Crystal & Space group & System & Method & Remark & Result \\
\hline
N$_2$O* → N$_2$* + O* on Ru(0001) at a MeCp precoverage of 1.9 nm⁻² & - & in-plane cell area 1.59 nm² & optB88-vdW//rev-vdW-DF2 & not checked against measurements & ΔE of reaction with adsorbates at infinite separation -2.84 eV \\
amorphous multicomponent oxide with In, Ga and Zn cations in a mole ratio of 3:2:1 & - & Zn atom (bonded to 4 O; 3.53 Å from the defect) at an O vacancy (charge +2; the missing O was bonded to 1 In and 2 Ga; nearest metals In at 2.3 Å, Ga at 2.3 Å, Ga at 2.4 Å, In at 2.9 Å and In at 3.4 Å) & r²SCAN & such values missed their lab check; a learned potential made the glass; includes a lasting rearrangement of the glass & ⁶⁷Zn C_Q 23.4 MHz; asymmetry η$_Q$ of the quadrupole coupling tensor 0.68 \\
SiC & P63mc & cleavage on the (10-10) plane, wurtzite structure, cut between atomic planes 1.77 Å apart, with Si and C outermost on both sides & PBEsol on rescaled r²SCAN geometries & not checked against measurements & relaxed W$_{sep}$ (1×1 cell, total for the two surfaces) 5.14 J m-2; unrelaxed work of separation (both surfaces combined) 6.47 J m-2; σ$_{max}$ of the rigid traction–separation curve (estimated at the r²SCAN peak position) 53.0 GPa \\
the reaction TiBr4* → TiBr3* + Br* on Si-terminated C54-TiSi2(111) precovered with 17.6 H per nm² & - & 1.36 nm² cell & harmonic transition-state theory on rev-vdW-DF2 & this method missed its lab check on clean surfaces' barriers; the surface itself rearranges; an adsorbed state may be short-lived; the layer has a lower arrangement that the search missed; the search may have missed a lower arrangement of the layer; may include a further rebuilding of the surface; may be too fast, as any rise to the separated fragments isn't counted & log10 of the forward rate constant in s⁻¹ at 200 °C 3.9; log10 of the forward rate constant in s⁻¹ at 300 °C 5.4; log10 of the forward rate constant in s⁻¹ at 400 °C 6.5 \\
HfZrO4 & Pc & Al on Zr's site next to N on O's site, polar orthorhombic phase, Hf and Zr in alternate (001) planes, charge +3, spin 1/2, on the O site with 1 Hf and 2 Zr at a mean 2.11 Å, about C1 symmetry, nucleus: Zr with 7 O at 2.09 to 2.30 Å, 3.01 Å from the atom with the most spin & HSE06 & the isotropic part lacks core polarization & axial hyperfine parameter b of ⁹¹Zr (defined by A∥ = a + 2b) -1.05 MHz \\
amorphous InGaO_x (In/Ga = 2/1) & - & In atom (with a share of the trapped electrons; neighbours O at 2.05, 2.20, 2.28 and 2.52 Å; nearest metal In at 2.97 Å; 1.61 Å from the defect) at an O vacancy with one H 4.1 Å away (charge -1; as H on metal; the missing O was bonded to 1 In and 2 Ga; the metals nearest to the vacant site are In at 1.6 Å, In at 1.6 Å, In at 2.9 Å, In at 3.2 Å and Ga at 3.5 Å) & HSE06 ΔSCF on r²SCAN geometries & not checked against measurements; a learned potential made the glass; metals trap two of the electrons, and in HSE06 such forms are almost never as stable as charge +1; without the cell's charged background, about 0.2 eV higher per unit of positive charge & ΔBE(In 3d) relative to the In mean in the defect-free film -0.24 eV \\
amorphous multicomponent oxide with In, Ga and Zn cations in a mole ratio of 1:3:6 & - & O atom (bonded to 1 Ga and 3 Zn at 1.85 to 2.45 Å), no defects, quench #8 & r²SCAN with semicore states & such values missed their lab check; a learned potential made the glass & ¹⁷O quadrupole coupling constant (C_Q) 2.58 MHz \\
reaction Cu(cyclo[CCHCHCHCH])* → Cu* + cyclo[CCHCHCHCH]* on Al/Cu-terminated η2-CuAl(001) (axes b < c < a) & - & - & harmonic transition-state theory on r²SCAN+rVV10//rev-vdW-DF2 & the same calculation in rev-vdW-DF2 missed its lab check on barriers & log10 of the forward rate constant in s⁻¹ at 200 °C 3.7; log10 of the forward rate constant in s⁻¹ at 300 °C 5.2; log10 of the forward rate constant in s⁻¹ at 400 °C 6.3; log10 of the backward rate constant in site⁻¹ s⁻¹ at 300 °C and unit coverages 8.9 \\
vacant oxygen site near the boundary between the HfO$_2$ overlayer and gallium-terminated GaAs(001) & - & 2.3 Å into the amorphous HfO2 from interface 2, the lower cation-terminated (001) face of GaAs against HfO2, at a site bonded to 3 Hf, Fermi level at the VBM of GaAs, against O2 molecules & r²SCAN & one site in one model; the defect moves or rebonds away from this site; a charge may be bound only by the small cell; not checked against measurements & ΔE$_f$, charge state +1 5.92 eV \\
amorphous In-Zn oxide (In:Zn = 2:1) & - & O atom (bonded to 4 In; 3.33 Å from the defect) at interstitial H (charge +1; as a hydroxyl; nearest metals Zn at 2.4 Å, In at 2.6 Å, In at 2.8 Å, In at 2.9 Å and In at 3.0 Å) & r²SCAN & such values missed their lab check; a learned potential made the glass; the structure isn't a minimum in HSE06 & ¹⁷O quadrupole coupling constant (C_Q) 2.82 MHz; asymmetry η$_Q$ of the quadrupole coupling tensor 0.50 \\
α-Al2O3 & R-3c & La on Al's site next to interstitial H, charge 0, spin 1/2, about C1 symmetry, nucleus: O with 4 Al at 1.85 to 1.98 Å and 1 H at 2.08 Å, 2.08 Å from the atom with the most spin & r²SCAN on HSE06 geometries & this charge is never the stable one; in a test radical the isotropic part was over 25% off the all-electron value & isotropic part of the ¹⁷O hyperfine tensor -37.3 MHz; A$_{dip}$(¹⁷O) (A∥ = A$_{iso}$ + 2A_dip) -8.63 MHz \\
polar Pca2₁ HfO$_2$ containing Ba on 6.25% of cation sites together with compensating O-site vacancies on 3.12% of O sites & - & +2% biaxial strain relative to the polar phase's (111) plane, lowest-energy orientation for this phase, one Hf$_{30}$Ba$_2$O$_{62}$ SQS cell & r²SCAN+rVV10 & not checked against measurements & min(a$_{pc}$, b$_{pc}$, c$_{pc}$) 5.060 Å; second-longest pseudocubic lattice parameter 5.141 Å; longest pseudocubic axis 5.280 Å \\
ruthenium at the Σ7 (111) twist boundary in face-centered cubic copper & - & substitutional at the most compressed Cu site, one solute per 1.16 nm² & r²SCAN & this method missed its lab check & solute binding energy relative to a substitutional site in bulk Cu, negative if bound 0.02 eV \\
CdS & F-43m & in shear on (111) along [11-2], other stresses relaxed & r²SCAN & - & relative volume change at 42% shear strain -7.8 %; relative volume change at 43.5% shear strain -8.3 %; relative volume change at 45.5% shear strain -9.1 %; relative volume change at 49% shear strain -10.6 % \\
bare rutile TiO2(110) & - & ordered monolayer of the thiol C12H10S (R-SH → RS* + H*, R = biphenyl-4-yl, H* on a surface anion), 3.49 molecules per nm², 2 per cell & rev-vdW-DF2 & this kind of calculation missed its lab check; sensitive to the slab's thickness & SAM thickness (uncoated surface's top atom to molecules' top atom, H atoms excluded) 7.6 Å \\
single Mn adatom at a type-A step edge (square microfacet) of Ag(111) & - & - & transition-state theory on PBEsol with r²SCAN+rVV10's prefactor & the same calculation in r2SCAN+rVV10 missed its lab check on barriers; the adatom is metastable, as it's lower once it enters or rearranges the surface & Γ$_{hop}$ per path for step descent at 25 °C 8700 s⁻¹; Γ$_{hop}$ per path for step descent at 100 °C 420000 s⁻¹; Γ$_{hop}$ per path for step descent at 250 °C 3.4e+07 s⁻¹; Γ$_{hop}$ per path for step descent at 400 °C 3.9e+08 s⁻¹ \\